compound & case & functional & remark & I_IR per cell (E ⊥ surface) [km/mol] \\
\hline
α-cristobalite SiO2(101) with a single-silanol density of 4.9 nm⁻² & band of the O-H stretch of OH bonded to Si (one mode per cell) at the reacting site before the step O-MoOCl3* + NH3 → O-MoOCl2(NH2)* + HCl (earlier: MoOCl4 binds at O-H and loses Cl as HCl), cell area 1.6 nm² & r2SCAN+rVV10 & not checked against measurements & 9.6 \\